| Formula | Space group | Case | Theory | Result |
|---|---|---|---|---|
| C$_{2}$NbV | P4/mmm | - | PET-MAD-S 1.6 (machine-learned potential) | lowest optical phonon at the zone centre (negative if imaginary) 130.1 cm⁻¹ |
| GeSiO4 | Cmmm | at 1.5 GPa | DFT (PBEsol) | lowest optical phonon at the zone centre (negative if imaginary) 179.3 cm⁻¹; mean electronic relative permittivity 3.869 |
| MgCdSe2 | R3m | +1% biaxial strain in the (10-10) plane, other dimensions held | DFT (PBE) | lowest optical phonon at the zone centre (negative if imaginary) 46.29 cm⁻¹ |
| ordered Ge$_{0.75}$Si$_{0.25}$ | P-4m2 | +1% uniaxial strain along [001] | GFN1-xTB (tight binding) | lowest optical phonon at the zone centre (negative if imaginary) 71.23 cm⁻¹ |